Simulation summary

Within r2SCAN+U, Sr2MgMnO5 (space group Amm2) is found to have a volume per atom of 13.9 Å³ per atom.